CrB-type CaSi (space group Cmcm), (100) surface, 9.0 Å film / r2SCAN / vacuum work function 3.58 eV
Ag2 Cu1 Sn1 (space group #11), with -1.2% equibiaxial strain parallel to (001) in the ordered crystal's frame / optB88-vdW / DOS within ~0.4 eV of E_F 0.257 states/eV per atom
α-LiSiNO, lithium-site cadmium (Cd_{Li}), site fraction 1/8 / HSE06 (remark: doubtful) / cell spin magnetic moment 1 μ_B
Ni3 Pt1 Zn2 (space group #12) / PBE / average distance from Zn to its 12 nearest neighbors 2.614 Å / average distance from Pt to its 12 nearest neighbors 2.616 Å
C4 Si3 W1 (space group #215) / PET-OMat-S (machine-learned potential) / mean atomic volume 11.3 Å³/atom
Ca2CrMoO8 (space group I-4m2) / TPSS (remark: doubtful) / mean atomic volume 14.7 Å³/atom
cubic STO, strontium-site rubidium (Rb_{Sr}), site fraction 1/8 / PW91 / calculated largest eigenvalue gap in the neighborhood of the Fermi level 1.941 eV / calculated HOMO-LUMO gap 0.000 eV; vs experiment: undoped SrTiO3 (Pm-3m): band gap 3.2 eV (298 K)
Al3 As2 Sb1 (space group #44), (1 0 0) facet, slab thickness = 8.3 Å / HSE06 / ionization potential 5.66 eV
Mn2FeSn (space group Ama2) / MACE-MPA-0 (machine-learned potential) / enthalpy of formation 0.08 eV atom⁻¹
In2 S1 Se1 (space group #156), atomically thin sheet, 2 ML / HSE06@PBE / electron affinity (EA) 4.34 eV
Nb1 Sb2 Ta1 (space group #44), (1 0 0) facet, slab thickness = 3.7 Å / PBEsol / surface energy γ 1.50 J/m²
Ge1 Si1 Ti1 (space group #22) / PBEsol / DOS within ~0.2 eV of E_F 0.375 states/eV per atom
ilmenite sodium niobium oxide / r2SCAN (remark: doubtful: it includes the strain energy of another functional's geometry) / enthalpy of formation -2.74 eV atom⁻¹; vs experiment: NaNbO3 (Pbcm): formation enthalpy -2.7277 eV/atom (298 K)
Ag1 Ga1 Se1 Te1 (space group #156) / PET-OMAD-S (machine-learned potential) / mean atomic volume 22.1 Å³/atom
Hf2Ta3C5 (space group C2/m) / PBEsol / DOS within ~0.4 eV of E_F 0.264 states/eV per atom
Ag1 Au1 (space group #187), (112̄0) facet, slab thickness = 4.4 Å / PBE / DOS within ~0.2 eV of E_F 0.276 states/eV per atom
Bi1 Cu1 O1 Te1 (space group #129), (1 0 0) facet, slab thickness = 8.0 Å / r2SCAN / surface energy γ 0.33 J/m²
Zr3PtSe8, sheet / PBE (remark: doubtful: it includes the strain energy of another functional's geometry) / enthalpy of formation -1.04 eV atom⁻¹
nickel monosilicide (space group #59), (0 0 1) facet, slab thickness = 9.4 Å / PBE / surface energy γ 1.48 J/m²
As1 Ga2 N1 (space group #156), (112̄0) facet, slab thickness = 7.2 Å / MACE-MPA-0 (machine-learned potential) / surface energy γ 0.18 J/m²
zinc(II) oxide (space group #216), (1 1 0) facet, slab thickness = 9.7 Å / SevenNet-l3i5 (machine-learned potential) / surface energy γ 0.89 J/m²
vanadium arsenide (space group #194) / PBEsol / cell parameter a 3.225 Å / cell length c 6.540 Å / D_calc 7.094 g/cm^3 / mean NN distance 2.478 Å / average distance from As to its 6 nearest neighbors 2.478 Å; vs experiment: VAs (Pnma): density 6.28 g/cm³
rocksalt calcium sulphide (space group #225), (0 0 1) facet, slab thickness = 14.1 Å / HSE06 / calculated electronic band gap 3.45 eV; vs experiment: bulk CaS (Fm-3m): band gap 4.4 eV (indirect)
Ta2W2CN3 (space group Cmm2) / WC / DOS within ~0.4 eV of E_F 0.237 states/eV per atom